Computed values

(3 NH<sub>2</sub> + 1 NH<sub>3</sub>) per 4 top Al atoms on AlN(0001), reaction N-H* + MoCl5 → N-MoCl4* + HCl, 1.00 nm² cell by r2SCAN+rVV10 (remark: other bonds change too; the polar slab has an unscreened field) -> length of the new Mo-N bond in the product 1.74 Å
amorphous Si2N2O with 1.7 NH2, 3.4 OH and 3.4 NH per nm², reaction N-H* + MoF6 → N-MoF5* + HF, 1.18 nm² cell by r2SCAN+rVV10 (remark: its edge-sharing tetrahedra may be unusually reactive; one patch of a glass that a learned potential made; other bonds change too; the slab has a lower form) -> length of the new Mo-N bond in the product 1.90 Å
α-cristobalite SiO2(101) with 4.9 single silanols per nm², reaction O-Mo(NtBu)2(NMe2)* + NH3 → O-Mo(NtBu)2(NH2)* + HNMe2 (co-reactant's ligand exchange; following O-H* + Mo(NtBu)2(NMe2)2 → O-Mo(NtBu)2(NMe2)* + HNMe2; the grafted Mo is bonded to one O of the surface), 1.63 nm² cell by r2SCAN+rVV10 -> length of the new Mo-N bond in the product 1.94 Å